r2SCAN+U gives VO2F (space group Cc) a density of 3.48 g/cm^3 and an energy relative to competing phases of 4 meV atom⁻¹.
r2SCAN+rVV10 predicts that AcBi2 (space group C2/m) has a shear modulus of elasticity of 23 GPa and a modulus of elasticity of 59 GPa.
r2SCAN+rVV10 gives Cd4BeSe5 (cadmium beryllium selenide) (space group I-4) a total magnetic moment per atom of 0.00 μB/atom.
r²SCAN predicts that the Li-Zn-Sn compound Li3Zn2Sn4 (space group P6_3/mmc) has a total magnetic moment per atom of 0.00 μB/atom.
r2SCAN+rVV10 gives ScAsTe3 (space group C2/m) (temperature: 300) a max. principal κL (300 K, BTE, r2SCAN) of 3.69 W/(m·K), an isotopically pure average lattice thermal conductivity at 300 K (r2SCAN, BTE) of 1.87 W/(m·K), a τ_4ph⁻¹/τ_tot⁻¹ for heat-carrying modes (r2SCAN-BTE, T = 300 K) of 9.9 %, a phonon mean free path at which the normalized cumulative κL reaches 0.5 (BTE with r2SCAN, T = 300 K) of 14.8 nm, a BTE-calculated LTC along the a axis at 300 K using r2SCAN of 0.78 W/(m·K) and a κ_lat,b (300 K, BTE, r2SCAN) of 3.69 W/(m·K).
HSE06 gives K2Pd3Te4 (potassium palladium telluride) (space group Fddd) a V/N of 30.9 Å^3/atom.
r²SCAN predicts that perovskite CaNbO3 has a bulk resistivity at room temperature of 23.9 micro-ohm cm.
r2SCAN+rVV10 gives MgPdO3 (magnesium palladium oxide) (space group P2_1/c) an E_form of -1.53 eV/atom.